Within r2SCAN meta-GGA, an O atom (bonded to 3 In and 1 Zn; 2.91 Å from the defect) at interstitial H (charge -1; as H on metal; nearest metals In at 1.9 Å, Zn at 1.9 Å, Zn at 2.5 Å, In at 3.2 Å and In at 3.3 Å) in a-InGaZnO$_4$ model prepared by cooling at 3 K/ps (remark: such values missed their lab check; a learned potential made the glass; usually not the lowest form at this charge; includes a lasting rearrangement of the glass; the sign means little, as η is near 1) is found to have a C_Q (e²qQ/h) of ¹⁷O of 2.35 MHz and an EFG asymmetry parameter η of 0.99.